DFT results

According to r2SCAN+rVV10, Ag2MgSnSe4 (I-42m) has a me* of 0.12 m₀.